Simulation summary

At the r2SCAN+rVV10 level, a Mo atom (bonded to O and 4 Cl, and to O of the surface) of intact adsorbed MoOCl4 on bare monoclinic ZrO2(-111) (coverage 0.75 per nm²) (remark: partly dissociated, with a bond stretched by over 18%) shows a bond length Mo-O of 1.66 Å, a shortest bond length Mo-Cl of 2.28 Å, a longest bond length Mo-Cl of 2.70 Å, a bond length Mo-O (to the surface) of 1.83 Å and a height above the adsorbate-free surface's top heavy atom of 1.9 Å.